[DFT-r2SCAN] Co3Cu5 [R-3m], (01-18) surface: WF = 4.8 eV
[DFT-r2SCAN] BaCuGaP2 [P21/c]: magnetization M = 0.0 Bohr magnetons per atom
[DFT-HSE06] Zr2GaMn2YN6 [Cm]: average altermagnetic splitting ⟨ΔE⟩ from HSE06 = 0.049 eV
[r²SCAN+rVV10] WVN3 [R-3]: formation energy per atom = -0.7 eV per atom
[DFT-r2SCAN] Ni3CoMn4As4 [P-43m]: ρ_calc = 7.17 g/cc, signed distance to the hull of all other phases (positive above) = 24 meV per atom, crystal binding energy relative to isolated atoms = 3.96 eV per atom, DOS(EF) = 0.36 per eV per atom
[r²SCAN+rVV10] WNiCu2S6 [P2_1] (remark: the magnetic order is undecided): largest atomic magnetic moment = 0.65 μ_B, saturation magnetization = 0.00 T, spin polarization ratio at the Fermi energy (absolute value) = 0.00 %, energy advantage of parallel spin alignment over the best alternative arrangement = -2 meV per magnetic atom
[DFT-r2SCAN] CrMn [Pm-3m]: largest atomic magnetic moment = 3.72 μ_B, saturation magnetization = 0.30 T, spin polarization ratio at the Fermi energy (absolute value) = 2 %
[r²SCAN+U+rVV10] CaCu4O6 [P-1]: ρ_calc = 4.98 g/cc, signed distance to the hull of all other phases (positive above) = 159 meV per atom
[r²SCAN+rVV10] AuSiNS [Pc]: formation energy per atom = -0.6 eV per atom
[DFT-r2SCAN] CrO3 [Ama2]: formation energy per atom = -1.6 eV per atom; vs lab value: formation enthalpy -585.8 kJ/mol (298 K)
[DFT-r2SCAN] VTi5Ca6N12 [Pmm2], (010) slab: surface energy σ = 1.3 J/m²
[r²SCAN+U] Pd2NiF6 [P2_1]: theoretical energy band gap = 1.8 eV
[r²SCAN with spin-orbit coupling] Pd5Te [P6_322]: average spin splitting at the Fermi level (r2SCAN) = 27 meV
[DFT-r2SCAN] MnGeO4 [P4_2/m]: spin-spiral stabilization energy relative to the most stable collinear configuration = 1.1 meV per magnetic atom, spin rotation per unit length along the spiral propagation direction = 230 ° per nm, spin-spiral period length 2π/q = 16 Å, deviation from collinearity of the nearest mutually rotated spins in the spin spiral = 66 deg
[r²SCAN+U] NiGe2O5 [P1]: ρ_calc = 5.68 g/cc, signed distance to the hull of all other phases (positive above) = 76 meV per atom
[DFT-r2SCAN] Nb3Li2O3 [Cm]: cell volume per atom = 11 Å³/atom
[r²SCAN+DMFT at 600 K] VSiO3 [C2/c]: relative spectral weight of the magnetic ions at the poorer edge of that gap = 0.00 %
[DFT-r2SCAN] Ni2Pd3Cu [P4mm]: modulus of rigidity (G) = 66 GPa, Young's modulus E = 177 GPa
[derived from the RPA on the spins' coupling (on r²SCAN+U's orbitals)] Mn2NdLaAs2Te2 [Pmm2]: EFM − E_AFM for the lowest antiparallel configuration (RPA) = 267 meV per magnetic atom
[DFT-r2SCAN] CoMg2 [Fm-3m]: K0 = 42 GPa
[PBEsol+DMFT at 600 K with a fixed double counting, paramagnetic] FeLa2Ge4 [Amm2], double counting: fixed, kelvin: 600: paramagnetic DMFT band gap = 0.0 eV, DFT+DMFT mass enhancement factor = 2.10, DMFT electronic specific heat coefficient per formula unit = 39.5 mJ/(mol K²), largest long-time local moment (z component, paramagnetic DMFT) = 1.30 μ_B, largest single-axis instantaneous local moment from dynamical mean-field theory = 2.08 μ_B
[r²SCAN+rVV10] ScHfMnCo3 [R3m]: theoretical energy band gap = 0.0 eV
[r²SCAN+rVV10] SbTe3 [R-3m]: ρ_calc = 6.35 g/cc, signed distance to the hull of all other phases (positive above) = 26 meV per atom, crystal binding energy relative to isolated atoms = 2.63 eV per atom
[DFT-r2SCAN] V3Ni2Ge [Fd-3m]: largest atomic magnetic moment = 1.27 μ_B, saturation magnetization = 0.78 T, spin polarization ratio at the Fermi energy (absolute value) = 5 %, energy advantage of parallel spin alignment over the best alternative arrangement = 20 meV per magnetic atom
[r²SCAN+rVV10] NbSn3Te5 [P1]: cell volume per atom = 31 Å³/atom
[r²SCAN+rVV10] Ag5SbPON [P1]: ρ_calc = 7.86 g/cc, signed distance to the hull of all other phases (positive above) = 47 meV per atom, crystal binding energy relative to isolated atoms = 3.71 eV per atom, DOS(EF) = 0.18 per eV per atom
[DFT-r2SCAN] Mn2Ga [P63/mmc]: cell volume per atom = 15 Å³/atom
[DFT-r2SCAN] ScMnSi [Pnma]: magnetization M = 0.0 Bohr magnetons per atom
[DFT-r2SCAN] HfCuF2 [I-4]: ρ_calc = 8.98 g/cc, signed distance to the hull of all other phases (positive above) = 108 meV per atom, crystal binding energy relative to isolated atoms = 5.51 eV per atom, DOS(EF) = 0.22 per eV per atom
[DFT-r2SCAN] CuLaBaF7 [P1]: formation energy per atom = -3.6 eV per atom
[DFT-HSE06] MoFeBi2O7 [Cc]: theoretical energy band gap = 1.4 eV
[r²SCAN+rVV10] Sn3MgAs2Br2 [P-3m1]: cell volume per atom = 26 Å³/atom